Calculated properties

gaseous CrBr, name: chromium monobromide | ωB97X-D3(BJ) | net atomic charge of chromium in the Hirshfeld scheme: 0.37 e | net atomic charge of bromine in the Hirshfeld scheme: -0.37 e | spin population (Hirshfeld) of the chromium atom: 4.92 | spin population (Hirshfeld) of the bromine atom: 0.08
densified amorphous SiO2, one He atom, at one cell's bottleneck, in a ring of 8 Si and 8 O atoms, centred 1.93 Å from the nearest atom of the undisturbed glass, closest contact He to O 2.23 Å | rev-vdW-DF2 on r²SCAN+rVV10 geometries (remark: not checked against measurements; the glass is a bond-switching model) | gas permeation barrier, taken as the maximum insertion energy along the easiest path through the glass with respect to the free gas: 0.53 eV | activation energy for diffusion, from the most stable site to the top of the easiest path through the glass: 0.55 eV
rock-salt TiC (Fm-3m), Si on Ti's site | RPBE (remark: not checked against measurements) | defect relaxation volume: -3.1 Å^3 | rate of change of formation energy with (001) in-plane biaxial tensile strain: 69 meV/% | ∂E_form/∂ε for [100] uniaxial loading with free lateral relaxation, tensile strain positive: 28 meV/%
amorphous InGaZnO_x (In/Ga/Zn molar ratio 1/2/1), Ga atom (bonded to 4 O; 3.28 Å from the defect) at an O vacancy holding one H (charge -1; as H on metal; the missing O was bonded to 1 In, 2 Ga and 1 Zn; nearest metals Ga at 1.6 Å, In at 1.8 Å, Ga at 2.1 Å, Zn at 2.6 Å and Zn at 3.6 Å) | r2SCAN meta-GGA (remark: such values missed their lab check; a learned potential made the glass; metals trap two of the electrons, and in HSE06 such forms are almost never as stable as charge +1) | ⁷¹Ga quadrupolar coupling constant C_Q: -10.0 MHz | electric field gradient asymmetry parameter: 0.50
N_O in amorphous Ga-Zn oxide (Ga:Zn = 2:1), on a threefold-coordinated O site with Ga (1.83, 1.94 Å) and Zn (2.09 Å) neighbors in the pristine host | HSE06 (relaxed in HSE06) (remark: a learned potential made the glass; not checked against measurements, and a related check on crystals missed; one site in one model; includes a lasting rearrangement of the glass) | effective Hubbard correlation energy U of the defect: 0.33 eV
HfO2(-111) (monoclinic, hydroxylated, 2.3 terminal OH nm⁻² + 2.3 bridging OH nm⁻²), C atom (bonded to 2 H and 2 C; one of 2 alike) of intact adsorbed trimethyl(pyrrolidino)silane, adsorbed at a surface density of 0.76 × 10¹⁴ per cm² | HSE06 ΔSCF on r²SCAN+rVV10 geometries (remark: not checked against measurements) | core-level C 1s binding-energy shift (relative to C bonded to 2 H and 2 C in gaseous SiMe3(NC4H8)): -0.37 eV
gaseous CO, name: carbon monoxide | binary-encounter-Bethe (BEB) theory on Hartree-Fock orbitals with an ωB97M-V threshold | peak total electron-impact ionisation cross-section: 2.62 Å²
S-adsorbed Al(110) (θ = 1.1 S/nm², initially adsorbate-free surface), simulation cell with a 0.90 nm² cross-section parallel to the surface | r²SCAN+rVV10 (remark: from a provisional projection) | initial-state average ICOHP of the back bonds to Al left unbroken, for surface Al that gains 1 added S neighbours: -2.21 eV | avg. ICOHP (Al–Al back bonds, intact), after modification, surface Al bound to 1 added S: -1.87 eV
adlayer of Cp on Si-terminated HfSi(210) (axes b < c < a), 2.14 nm² of surface per periodic cell | rev-vdW-DF2 | WF at 1.9 per nm²: 4.04 eV | Bader net charge per adsorbed species (mean) at 1.9/nm²: -0.54 e | WF at 2.3 per nm²: 4.02 eV | Bader net charge per adsorbed species (mean) at 2.3/nm²: -0.55 e | WF at 2.8 per nm²: 3.98 eV | Bader net charge per adsorbed species (mean) at 2.8/nm²: -0.56 e
bare Ru(0001), FC6H4NH2 adsorbed, 1.01 nm² cell | r²SCAN+rVV10 | supercell dipole moment change due to adsorption, positive when the positive end points to the vacuum: 0.74 e Å | work function change upon adsorption: -1.35 eV | zero-point energy (ZPE) contribution to the adsorption energy: -0.05 eV | entropy change on adsorption (harmonic approximation, 250 °C, 1 bar): -209 J/(mol K)
SiO2/4H-SiC (polar faces, model 4), C atom (bonded to 1 C at 1.57 Å and 3 Si at 1.92 to 1.95 Å; 1.6 Å from the defect's centre; 1.3 Å into the 4H-SiC from the interface at the Si face (0001) of 4H-SiC) at a C dangling bond (backed by three C, a C on a Si site of the top layer) (charge 0; spin moment 1 μB; 1.1 Å into the 4H-SiC from the interface at the Si face (0001) of 4H-SiC) in a stack | PBEsol ΔSCF on HSE06 geometries (remark: atoms' shifts narrowly missed their lab check; one small model of the interface; the mean of any spin-split line) | C 1s binding energy shift with respect to the same atom without the defect: 0.14 eV
gas-phase reaction TaCl5 + CH3OH → Ta(CH3O)Cl4 + HCl | ωB97M-V//ωB97X-D3(BJ) (remark: this method missed its lab check on activation energies) | enthalpy of activation at 298 K (singlet pathway, from separated reactants): -13.9 kJ mol⁻¹